First-principles data

- monolayer MgCl₂ on monolayer PtSe₂ (parallel, AbC AbC → AbC BcA sliding), registry given bottom first, anions in caps, strained to a shared lattice constant a: DFT (LDA) (remark: not checked against measurements) peak interlayer shear stress (out of AbC BcA stacking) 268 MPa